DFT results

When Sc2Pt9In (P4/mmm, tetragonal) is calculated with r²SCAN, the lightness in the CIE L*a*b* color space is 82, the a* is 0.00, the CIELAB b* (+ yellow, − blue) is -4 and the C* is 4.
We ran r²SCAN on YAg2Ga2 (P4/nmm, tetragonal) and found that its ε′(633 nm) is -8.2 and its imaginary part of the dielectric function at 633 nm is 13.
We ran r²SCAN on Pd2Cu5Ag2 (C2/m, monoclinic) and found that its interband imaginary permittivity ε″ at 0.5 eV is 81, its interband imaginary permittivity ε″ at 0.75 eV is 38, its interband imaginary permittivity ε″ at 1 eV is 16, its interband imaginary permittivity ε″ at 1.25 eV is 12, its interband imaginary permittivity ε″ at 1.5 eV is 13 and its interband imaginary permittivity ε″ at 2 eV is 12.
When Ba2Sb2Te (I4/mmm, tetragonal) is calculated with r2SCAN+rVV10, the 5d-projected local density of states at the Fermi level per eV per barium atom is 0.13, the 5s-projected local density of states at the Fermi level per eV per antimony atom is 0.032, the 5p-projected local density of states at the Fermi level per eV per antimony atom is 0.26, the 5s-projected local density of states at the Fermi level per eV per tellurium atom is 0.00 and the 5p-projected local density of states at the Fermi level per eV per tellurium atom is 0.004.
We ran r²SCAN on LaCuSiN (P4/nmm, tetragonal) and found that its interband imaginary permittivity ε″ at 3 eV is 9.3 and its interband imaginary permittivity ε″ at 5 eV is 7.1.
We ran r2SCAN+rVV10 shifted to the HSE06 gap on PdC6N2H18Cl2 (C2/m, monoclinic) and found that its absorption threshold for vertical transitions at α = 1 μm⁻¹ is 4.30 eV, its computed blueshift of the absorption onset from the bandgap is 0.34 eV, its absorption threshold for vertical transitions at α = 10 μm⁻¹ is 5.61 eV, its α_direct at λ = 589 nm is 0.00 per μm and its ideal solar conversion efficiency of a 0.5 micron thick PV cell without phonon-assisted absorption is 0.0 %.
We ran r²SCAN on Ba5In6 (P-6m2, hexagonal) and found that its 5d-projected local density of states at the Fermi level per eV per barium atom is 0.52, its 5s-projected local density of states at the Fermi level per eV per indium atom is 0.031 and its 5p-projected local density of states at the Fermi level per eV per indium atom is 0.52.
When Hf3Al3C (Fd-3m, cubic) is calculated with r²SCAN, the reflectance dip wavelength is 630 nm and the reflectivity at the dip wavelength is 45 %.